tetragonal Ba<sub>2</sub>MgMoO<sub>6</sub> (P4/mmm) (P4/mmm ordered phase, 33% dissimilar pairs) was studied in PBEsol, where its E − E(Fm-3m ordering) equals 169.1 meV per atom. orthorhombic TiMnFePt (Pmmm) (under uniaxial strain of -1.2% in the [001] direction) was studied in CHGNet 0.3.0 (machine-learned potential), where its elastic strain energy equals 0.612 meV per atom and its uniaxial normal stress (compression negative) equals -1.103 GPa. Within r2SCAN, monoclinic RuZr<sub>5</sub>N<sub>5</sub> (C2/m) (under uniaxial strain of +1.5% in the [100] direction) is found to have a lattice constant a of 10.21 Å, a lattice parameter b of 4.581 Å, a c-axis length of 6.406 Å, a ρ of 7.363 g cm⁻³, a mean nearest-neighbour (NN) spacing of 2.218 Å and a smallest first-neighbour distance of ruthenium of 2.260 Å. Within HSE06, MgCePt2P2 (P-3m1) is found to have an enthalpy of formation of -1.2 eV per atom. orthorhombic Zn<sub>2</sub>SnGeN<sub>4</sub> (Pmn2<sub>1</sub>) ((010) biaxial strain, ε = +1.5%) was studied in r2SCAN, where its mean atomic volume equals 13 Å3/atom. orthorhombic PtCo<sub>3</sub>Pd (Imm2) was studied in EAM (force field) (remark: without LO-TO splitting), where its highest-frequency Γ mode without LO–TO splitting equals 261 1/cm. monoclinic Cd<sub>4</sub>ZnS<sub>3</sub>Te<sub>2</sub> (Cm) was studied in PBEsol, where its mean atomic volume equals 27 Å3/atom. monoclinic C<sub>6</sub>H<sub>14</sub>Te<sub>5</sub> (C2) (under an applied pressure of 3 GPa) was studied in r2SCAN+D3(BJ) (remark: doubtful), where its average electron effective mass equals 0.69 m_e. Within r2SCAN, monoclinic Sb<sub>2</sub>AsTe (C2/m) ([010]–[100] shear strain: +1.5%) is found to have a DOS within ~0.4 eV of E<sub>F</sub> of 0.546 states/eV per atom, an elastic strain energy of 0.375 meV per atom and a shear stress τ of 0.288 GPa. trigonal Sn<sub>3</sub>SeTe<sub>2</sub> (P-3m1) (keeping the Ge<sub>3</sub>SeTe<sub>2</sub> lattice) was studied in r2SCAN+rVV10, where its mean nearest-neighbour (NN) spacing equals 2.929 Å and its first-shell ⟨d⟩ at the Sn site equals 2.944 Å. Zn5S3Se2 (R3m) (-2.25% uniaxial strain along [0001], other dimensions held) was studied in mBJ, where its computed E<sub>g</sub> (direct) equals 3.084 eV. rhombohedral GeSi<sub>4</sub>C<sub>2</sub> (R3m) ((0001) biaxial strain, ε = +1%) was studied in PBEsol, where its computed VBM–CBM gap equals 0.0 eV.